Calculated properties

r2SCAN run on Si3Ge (P-4m2) with a substitutional V concentration of 7.5×10²⁰/cm³ (6.25% of Ge lattice sites), ordered alloy, neutral dopants in a periodic supercell, undoped r2SCAN lattice parameters, without SOC (remark: not checked against measurements) finished: calculated majority-channel V d gap-level centroid, E − E_VBM = 0.26 eV, calculated lower edge of the majority-spin in-gap V d band relative to the VBM = 0.11 eV, calculated top of the majority-spin-channel V d defect band in the gap, referenced to the VBM = 0.37 eV, occupation of the V d level in the gap, majority spin = 2.0 %, localization on V of the majority-spin V d level in the gap = 81 %